The (11-20) facet of Hf2InN (space group No. 160) (6.4 Å film) was studied in HSE06, where its density of states within about 0.2 eV of the Fermi energy equals 0.389 states/eV per atom.
Within PBEsol, the (110) facet of Au5Zn4Al (space group No. 123) (8.9 Å film) is found to have a density of states within about 0.2 eV of the Fermi energy of 0.279 states/eV per atom.